compound	symmetry	method	remark	wavenumber of the lowest-lying optical phonon at the Brillouin zone centre (negative if imaginary) [cm⁻¹]
AlFeRuCu	F-43m	MACE-MPA-0 (machine-learned potential)	-	149.0
Bi2NiTi6	P-62m	PET-OMat-S (machine-learned potential)	-	72.17
Cu2Hg2S3Te	Cm	PET-OMAD-S (machine-learned potential)	-	30.52
Ga2Mn2Se5	P-3m1	r²SCAN+rVV10	not the ground state	31.31